Calculated properties

* amorphous In-Ga-Zn-O (In:Ga:Zn = 3:2:1), metal atom (of those within 4 Å) whose 1s level changes most at interstitial H (charge +1): r²SCAN ΔSCF (remark: not checked against measurements; a learned potential made the glass; some sites include a lasting rearrangement of the glass) scatter (1σ) of the core-level Ga 2p binding-energy shift (over 16 sites where that is Ga) 0.24 eV, scatter (1σ) of the core-level In 3d binding-energy shift (over 12 sites where that is In) 0.26 eV, scatter (1σ) of the core-level Zn 2p binding-energy shift (over 4 sites where that is Zn) 0.21 eV
* amorphous Ga-Zn mixed oxide with a molar Ga-to-Zn ratio of 5:1, metal atom (of those within 4 Å) whose 1s level changes most at an O vacancy (charge +2): LAK ΔSCF on r²SCAN geometries (remark: not checked against measurements; a learned potential made the glass; some sites include a lasting rearrangement of the glass) scatter (1σ) of the core-level Ga 2p binding-energy shift (over 28 sites where that is Ga) 0.31 eV
* amorphous InGaZnO4 with a low mass density of 5.24 g cm⁻³, metal with a share of the trapped electrons at an O vacancy holding one H (charge -1; with two electrons trapped on metals): HSE06 ΔSCF on r²SCAN geometries (remark: not checked against measurements; a learned potential made the glass; some sites may ionize in a larger cell; most sites are probably less stable than at charge +1) scatter (1σ) of the core-level Ga 2p binding-energy shift (over 11 sites where that is Ga) 0.28 eV, scatter (1σ) of the core-level Zn 2p binding-energy shift (over 11 sites where that is Zn) 0.36 eV
* amorphous In-Ga-Zn-O (In:Ga:Zn = 2:3:1), metal atom (of those within 4 Å) whose 1s level changes most at an O vacancy (charge +2): LAK ΔSCF on r²SCAN geometries (remark: not checked against measurements; a learned potential made the glass; some sites include a lasting rearrangement of the glass) scatter (1σ) of the core-level Ga 2p binding-energy shift (over 18 sites where that is Ga) 0.37 eV, scatter (1σ) of the core-level In 3d binding-energy shift (over 14 sites where that is In) 0.37 eV, scatter (1σ) of the core-level Zn 2p binding-energy shift (over 4 sites where that is Zn) 0.42 eV